Computed values

## monoclinic Hg₃TeSe₂ [Pm]
DFT (r2SCAN) results
energy relative to the composition-weighted average of HgSe and HgTe in their R3m forms: 9.889 meV/atom